Computed values

With ωB97M-V/SMD//B3LYP-D4 with no outer waters, we obtain for the [AsO2(C6H4O2)]³⁻ anion in water (trigonal pyramidal, singlet, ligand bound by 1 phenolic O; ligand, in any protonation state: catecholate) a Wiberg index for As bonding to the phenolic O of the ligand of 0.47 and a Wiberg index of the arsenic–oxo bond of 1.03.